Formula  Space group  System  experimental value  Theory  Ionization potential [eV]
orthorhombic SnCd2O4  -  (010) surface plane, film 5.0 angstroms in thickness  -  PBE  5.65
ordered In0.6Al0.4P0.4As0.6  #160  (11-20) surface plane, film 6.2 angstroms in thickness  -  PBEsol  5.26
zinc-blende ZnSe  F-43m  (110) surface, 8.1 Å film  ionisation energy = 6.82 eV ((110) face, photothreshold)  HSE06  6.38
silver sulfide Ag2S  #63  (100) surface plane, film 9.3 angstroms in thickness  -  PBE  5.65